* H₂O* + Cl* → HCl* + OH* step on the (211) surface of Rh: r2SCAN+rVV10//rev-vdW-DF2 (remark: the same calculation in rev-vdW-DF2 missed its lab check; freeing the products takes more than this barrier; the slab's lower magnetic state isn't used; a reactant or product has no intact minimum) energy barrier measured from the isolated adsorbed reactants 1.29 eV